First-principles data

the reaction CH3CH2OH* → CH3CHOH* + H* on Ru(0001) precovered with 2.0 CH2CHCHCH2 per nm², 1.02 nm² cell
functional: harmonic transition-state theory on r²SCAN+rVV10//rev-vdW-DF2
remark: the same calculation in rev-vdW-DF2 missed its lab check on clean surfaces' barriers
base-10 logarithm of the forward reaction rate constant in s⁻¹ at 200 °C: 6.3
base-10 logarithm of the forward reaction rate constant in s⁻¹ at 300 °C: 7.3
base-10 logarithm of the forward reaction rate constant in s⁻¹ at 400 °C: 8.1
log10 of the reverse rate coefficient in s⁻¹ per surface site at 300 °C, for unit coverages of the reacting species: 4.8

the reaction Rh(MeCp)(chd)* + O* → Rh(cyclo[CH2CHCHCHCHCH])(MeCp)* + OH* on Rh(111) precovered with 7.6 O per nm², 1.57 nm² cell, chd: 1,3-cyclohexadiene
functional: harmonic transition-state theory on r²SCAN+rVV10//rev-vdW-DF2
remark: the same calculation in rev-vdW-DF2 missed its lab check on clean surfaces' barriers; includes a transfer of charge that depends on the cell, and is probably overstated; the layer has a lower arrangement that the search missed; the layer rearranges into a higher form than its reference, and a lower one may exist; the search may have missed a lower arrangement of the layer; the slab's lower magnetic state isn't used; may be too fast, as any rise to the separated fragments isn't counted
log10 of the forward rate constant in site⁻¹ s⁻¹ at 200 °C and unit coverages: 7.8
log10 of the forward rate constant in site⁻¹ s⁻¹ at 300 °C and unit coverages: 8.7
log10 of the forward rate constant in site⁻¹ s⁻¹ at 400 °C and unit coverages: 9.3